Computed values

Task: estimate the rev-vdW-DF2 result for solid Cu3(C4H2F3N2)3 (C4H2F3N2 has SMILES FC(F)(F)c1cc[n-]n1) (molecular solid crystallizing in P21/c, primitive cell containing 8 formula units).
Answer: volumetric mass density 2.310 g cm⁻³ and unique-axis cell parameter 17.860 angstrom

Task: estimate the rev-vdW-DF2 result for solid Sc(C17H29)(C8H8) (molecular crystal, space group P21/c, 4 formula units per primitive cell, hypothetical packing copied from the Y analogue).
Answer: volumetric mass density 1.196 g cm⁻³ and unique-axis cell parameter 21.252 angstrom

Task: estimate the r²SCAN+rVV10 result for wurtzite Zn₀.₆₇Mg₀.₃₃O:Na (8.33% of cation sites) with compensating O vacancies (4.17% of O sites) (cell and ions relaxed to zero stress, single Zn₂₈Mg₁₆Na₄O₄₆ SQS cell).
Answer: volumetric mass density 4.397 g cm⁻³, effective polar-mode frequency perpendicular to the c-axis 415 cm^-1 and ω_eff,∥ of the polar phonons (∥ c) 385 cm^-1

Q: What does r²SCAN+rVV10 give for monoclinic (P21/c) Hf0.5Zr0.5O2 with La on 9.38% of the cation sites and V on 9.38% of the cation sites (stress-free, one quasi-random Hf13Zr13La3V3O64 cell)?
A: The volumetric mass density is 7.436 g cm⁻³ and the effective phonon frequency of the polar modes is 299 cm^-1.

Q: What does PBEsol give for Rh randomly substituted for Ni in AlNi [Pm3̄m, #221] (2.8 defects per 100 lattice sites, i.e. 6% of the Ni sublattice)?
A: The crystallographic density Dx is 6.19 g cm⁻³ and the volumetric strain with respect to the ideal crystal with an equal number of sites (error bar of at least 0.5 percentage points) is 1.3 %.

Q: What does PBEsol give for F atoms randomly occupying interstitial sites in ZrAl₃ [I4/mmm, #139] (Strukturbericht D023, 5.8 defects/100 lattice sites)?
A: The crystallographic density Dx is 4.13 g cm⁻³ and the volumetric strain with respect to the ideal crystal with an equal number of sites (error bar of at least 0.5 percentage points) is 4.0 %.

Task: estimate the r²SCAN+rVV10 result for wz-AlN:Be,Ti with 4.17% Be and 4.17% Ti as percentages of all cation sites (cell and ions relaxed to zero stress, single Al₄₄Be₂Ti₂N₄₈ SQS cell).
Answer: volumetric mass density 3.301 g cm⁻³, effective polar-mode frequency perpendicular to the c-axis 663 cm^-1 and ω_eff,∥ of the polar phonons (∥ c) 603 cm^-1

Task: estimate the r²SCAN+rVV10 result for ZrO₂, tetragonal, S.G. P42/nmc, cation sites 3.12% Ba and 3.12% W (cell and ions relaxed to zero stress, single Zr₃₀BaWO₆₄ SQS cell).
Answer: volumetric mass density 6.171 g cm⁻³ and effective phonon frequency of the polar modes 204 cm^-1

Task: estimate the PBEsol result for randomly placed Ti atoms on Al sites in CuAl2 [I4/mcm] (6.2 per 100 lattice sites, or 9% of the Al sites).
Answer: crystallographic density Dx 4.66 g cm⁻³ and volumetric strain with respect to the ideal crystal with an equal number of sites (error bar of at least 0.5 percentage points) -0.4 %

Q: What does rev-vdW-DF2 give for solid W(C12H21N2)2(NtBu)O (C12H21N2 has SMILES Cc1c(C(C)(C)C)n[n-]c1C(C)(C)C) (hypothetical molecular crystal built by substitution into the Mo analogue's structure, P1̄, 4 f.u. per primitive cell)?
A: The volumetric mass density is 1.444 g cm⁻³.

Q: What does r²SCAN+rVV10 give for O-deficient, Mg-doped monoclinic Hf₀.₂₅Zr₀.₇₅O₂ (P21/c), 3.12% of cation sites holding Mg and 1.56% of O sites empty for charge neutrality (cell and ions relaxed to zero stress, single Zr₂₄Hf₇MgO₆₃ SQS cell)?
A: The volumetric mass density is 6.660 g cm⁻³ and the effective phonon frequency of the polar modes is 348 cm^-1.

Q: What does PBEsol give for randomly placed Re atoms on Al sites in Al [Fm-3m] (2.9 per 100 lattice sites)?
A: The crystallographic density Dx is 3.28 g cm⁻³ and the volumetric strain with respect to the ideal crystal with an equal number of sites (error bar of at least 0.5 percentage points) is -1.5 %.